First-principles data

* Rh (Fm-3m, cubic), free-standing (100) slab, 1.14 nm thick,, 6 atomic layers thick, top surface covered by an ordered chlorine overlayer at 6.9 atoms nm⁻²: RPBE on rescaled r²SCAN geometries (remark: not checked against measurements) adsorption energy per Cl atom relative to ½ Cl2 (negative = bound, no ZPE) -1.61 eV
* AsNb (I41md, tetragonal), free-standing (112) slab, 0.68 nm thick,, thickness: 6 atomic layers, termination: asymmetric (Nb on top), adsorbate: Cl (ordered, top side only), coverage: 3.2 atoms/nm²: RPBE on rescaled r²SCAN geometries (remark: not checked against measurements) adsorption energy per Cl atom relative to ½ Cl2 (negative = bound, no ZPE) -2.83 eV